{"formula": "tantalum gallium nitride Ta₃Ga₂N", "sg": "P4₁32, No. 213", "case": "(211) face", "xc": "r2SCAN+rVV10", "work function [eV]": 3.92}
{"formula": "Ag2CuAsSe4", "sg": "I-42m", "case": "(102) surface", "xc": "r2SCAN+rVV10", "work function [eV]": 5.55}
{"formula": "scandium copper silicide Sc₂CuSi₃", "sg": "Fmmm, No. 69", "case": "(102) face", "xc": "r2SCAN meta-GGA", "work function [eV]": 4.26}
{"formula": "Y3Cu2Ga9", "sg": "Immm", "case": "(001) surface", "xc": "r2SCAN meta-GGA", "work function [eV]": 3.87}
{"formula": "hafnium tantalum nitride HfTaN", "sg": "P4/nmm, No. 129", "case": "(111) face", "xc": "DFT (PBEsol)", "work function [eV]": 3.20}
{"formula": "La5Ge3", "sg": "P63/mcm", "case": "(11-22) surface", "xc": "r2SCAN meta-GGA", "work function [eV]": 2.96}
{"formula": "YCu2Te3", "sg": "C2/m", "case": "(201) surface", "xc": "r2SCAN+rVV10", "work function [eV]": 5.17}
{"formula": "Sc-Os-Au compound Sc₂OsAu", "sg": "Fm3̄m, No. 225", "case": "(111) face", "xc": "r2SCAN+rVV10", "work function [eV]": 3.69}
{"formula": "holmium aluminum silicide Ho₂AlSi₂", "sg": "Immm, No. 71", "case": "(011) face", "xc": "r2SCAN meta-GGA", "work function [eV]": 3.54}
{"formula": "Li-Mg-Ag compound Li₂Mg₂Ag₅", "sg": "P1̄, No. 2", "case": "(21̄0) face", "xc": "r2SCAN meta-GGA", "work function [eV]": 3.62}
{"formula": "L10 CoPt", "sg": "P4/mmm", "case": "(101) surface", "xc": "r2SCAN+rVV10", "work function [eV]": 5.16}
{"formula": "C15 ZrMo₂", "sg": "Fd3̄m, No. 227", "case": "(311) face", "xc": "r2SCAN meta-GGA", "work function [eV]": 3.86}
{"formula": "post-perovskite NaIrO₃", "case": "(010) face", "xc": "r2SCAN meta-GGA", "work function [eV]": 2.28}
{"formula": "yttrium iridium silicide YIrSi", "sg": "P2₁3, No. 198", "case": "(201) face", "xc": "r2SCAN meta-GGA", "work function [eV]": 4.03}
{"formula": "TiRu7O16", "sg": "Immm", "case": "(100) surface", "xc": "r2SCAN meta-GGA", "work function [eV]": 5.77}
{"formula": "NbPt8", "sg": "I4/mmm", "case": "(110) surface", "xc": "r2SCAN meta-GGA", "work function [eV]": 5.36}
{"formula": "Mn-Fe-Al compound MnFeAl₂", "sg": "Pmmm, No. 47", "case": "(012) face", "xc": "r2SCAN meta-GGA", "work function [eV]": 4.46}
{"formula": "scandium silicide ScSi₂", "sg": "I4₁/amd, No. 141", "case": "(105) face", "xc": "r2SCAN meta-GGA", "work function [eV]": 4.30}
{"formula": "zirconium copper oxide Zr₄CuO₂", "sg": "Cmcm, No. 63", "case": "(130) face", "xc": "r2SCAN meta-GGA", "work function [eV]": 3.37}
{"formula": "Ca-Sc-Au compound CaSc₂Au₃", "sg": "P4/mmm, No. 123", "case": "(103) face", "xc": "r2SCAN meta-GGA", "work function [eV]": 3.42}
{"formula": "calcium palladium germanide CaPd₅Ge₂", "sg": "Immm, No. 71", "case": "(103) face", "xc": "r2SCAN meta-GGA", "work function [eV]": 4.28}
{"formula": "zirconium molybdenum nitride ZrMoN₂", "sg": "P6₃/mmc, No. 194", "case": "(101̄5) face", "xc": "r2SCAN meta-GGA", "work function [eV]": 3.72}
{"formula": "PrIrAl4Si2", "sg": "P4/mmm", "case": "(101) surface", "xc": "r2SCAN meta-GGA", "work function [eV]": 3.75}
{"formula": "Fe-Al compound Fe₅Al₆", "sg": "Immm, No. 71", "case": "(123) face", "xc": "r2SCAN meta-GGA", "work function [eV]": 4.60}